We ran rev-vdW-DF2 on Ta2Re2S6TeSe in Cm, #8 (remark: doubtful: it includes the strain energy of another functional's geometry) and found that its ΔH_f is -0.77 eV atom⁻¹. We ran GGA-PBEsol on Ti2CdI4 in C2/m, #12 (-0.8% (001) biaxial strain) and found that its average volume per atom is 31.5 Å3/atom. We ran HSE12s on Cs2PdF3Br in Amm2, #38 (-1.5% (001) biaxial strain) and found that its computed E_g^dir is 3.758 eV. When Cs2H2Te in C2/c is calculated with r²SCAN, the average volume per atom is 35.7 Å3/atom. When Co3As in Pm-3n is calculated with HISS, the magnetic moment is 1.50 μB per atom. When ScCuGa2 in Cmcm, #63 is calculated with r²SCAN, the density of states within about 0.2 eV of the Fermi energy is 0.391 states/eV per atom, the shear modulus (VRH average) is 62.55 GPa, the Young's modulus (Voigt–Reuss–Hill average) is 156.5 GPa, the ν (Hill average) is 0.251, the polycrystalline P-wave velocity is 5.383 km s⁻¹ and the aggregate shear-wave velocity V_S is 3.105 km s⁻¹. We ran HSE06+D3(BJ) on C23H25NO4 in P-1, #2 (at 2 GPa) (remark: doubtful: the cell isn't fully relaxed) and found that its computed E_g^dir is 2.616 eV. When PtPdLiGa in P4mm is calculated with GGA-PBEsol, the density of states within about 0.2 eV of the Fermi energy is 0.284 states/eV per atom and the ⟨v_F⟩ is 6.796 10⁵ m/s.